P63mc 4H-SiC with 6.25% P occupancy of the C sublattice (3.0×10²¹ cm⁻³), periodic neutral impurity centers of 3m symmetry, hexagonal site with a first shell of 4 Si, pristine r2SCAN lattice vectors, non-SOC calculation
functional: TASK on r2SCAN geometries
remark: not checked against measurements; another form is close in energy, and other methods may prefer it; its carriers are neither clearly free nor bound; the conduction band edge is ill-defined
dopant-induced shift of the lowest CBM sublevel: -1.538 eV
lowest-sublevel spectral weight of the split conduction band minimum (CBM): 17 %
E(2nd-lowest split CBM level, doped) − E_CBM(undoped): -0.119 eV
spectral weight of the second-lowest CBM-derived level: 13 %
energy shift upon doping of the third-lowest level of the split conduction band minimum: -0.040 eV
spectral weight of the third-lowest level into which the conduction band edge splits: 55 %

Sb-doped InGaZnO4 (R3m, 25% of In sites substituted, 3.1×10²¹ cm⁻³), ordered uncharged dopants in a crystal with separate gallium and zinc layers, r2SCAN-optimized lattice of the undoped material, spin-orbit effects ignored
functional: LAK on r2SCAN geometries
remark: not checked against measurements; the conduction band edge is ill-defined
dopant-induced shift of the lowest CBM sublevel: -1.211 eV
lowest-sublevel spectral weight of the split conduction band minimum (CBM): 57 %
E(2nd-lowest split CBM level, doped) − E_CBM(undoped): 1.069 eV
spectral weight of the second-lowest CBM-derived level: 40 %

In2O3 (Ia-3) with W on 6.25% of the In sites (1.9×10²¹ cm⁻³), periodic array of neutral dopants, site beside 6 O, at the undoped r2SCAN lattice, site symmetry 2, no spin-orbit coupling
functional: HSE06 on r2SCAN geometries
remark: not checked against measurements; another form is close in energy, and other methods may prefer it
dopant-induced energy shift of the lowest level arising from conduction-band-edge splitting in the majority-spin channel: -0.100 eV
fraction of the majority-spin conduction-band-edge spectral weight in the lowest of its split levels: 88 %
majority-spin energy shift due to doping of the second-lowest-lying level of the split conduction band bottom: 0.324 eV
spectral weight of the second-lowest level into which the conduction band edge splits (majority spin): 7 %

GaAs (F-43m) with C on 3.12% of the As sites (6.9×10²⁰ cm⁻³), periodic array of neutral dopants, at the undoped r2SCAN lattice, no spin-orbit coupling
functional: DFT-r2SCAN
remark: not checked against measurements
dopant-induced shift of the lowest CBM sublevel: -0.134 eV
lowest-sublevel spectral weight of the split conduction band minimum (CBM): 86 %
E(2nd-lowest split CBM level, doped) − E_CBM(undoped): 0.365 eV
spectral weight of the second-lowest CBM-derived level: 11 %

Si-doped InAs (F-43m, 6.6×10²⁰ cm⁻³, 3.7% of In sites substituted), neutral dopants in a periodic supercell, lattice constants fixed at the undoped r2SCAN+rVV10 values, without SOC
functional: LAK on r2SCAN geometries
remark: not checked against measurements
dopant-induced shift of the lowest CBM sublevel: -0.188 eV
lowest-sublevel spectral weight of the split conduction band minimum (CBM): 88 %
E(2nd-lowest split CBM level, doped) − E_CBM(undoped): 0.724 eV
spectral weight of the second-lowest CBM-derived level: 10 %

InGaZnO4 (R3m) with Sb on 6.25% of the Zn sites (7.7×10²⁰ cm⁻³), crystal with Ga and Zn in separate layers, periodic array of neutral dopants, at the undoped r2SCAN lattice, site symmetry m, no spin-orbit coupling
functional: TASK on r2SCAN geometries
remark: not checked against measurements
dopant-induced shift of the lowest CBM sublevel: -1.452 eV
lowest-sublevel spectral weight of the split conduction band minimum (CBM): 20 %
E(2nd-lowest split CBM level, doped) − E_CBM(undoped): 0.207 eV
spectral weight of the second-lowest CBM-derived level: 79 %

P63mc 4H-SiC with 2.78% Ga occupancy of the Si sublattice (1.3×10²¹ cm⁻³), periodic neutral impurity centers of 3m symmetry, hexagonal site with a first shell of 4 C, pristine r2SCAN lattice vectors, non-SOC calculation
functional: HSE06 on r2SCAN geometries
remark: not checked against measurements; another form is close in energy, and other methods may prefer it
dopant-induced shift of the lowest CBM sublevel: 0.068 eV
lowest-sublevel spectral weight of the split conduction band minimum (CBM): 85 %
E(2nd-lowest split CBM level, doped) − E_CBM(undoped): 0.258 eV
spectral weight of the second-lowest CBM-derived level: 14 %

P-4m2 Si3Ge with 7.5×10²⁰ N atoms/cm³ occupying 6.25% of the Ge positions, ordered alloy, periodic array of neutral dopants, at the undoped r2SCAN lattice, site symmetry m, no spin-orbit coupling
functional: DFT-r2SCAN
remark: not checked against measurements; another form is close in energy, and other methods may prefer it
doping-induced shift of the lowest sublevel of the split E_c (minority spin, ↓): -0.103 eV
spectral weight of the lowest level of the split conduction band edge (minority spin): 69 %
shift due to doping of the second-lowest minority-spin level arising from the splitting of the conduction band minimum (CBM): 0.208 eV
spectral weight of the second-lowest-energy component of the split conduction band minimum in the minority-spin channel: 17 %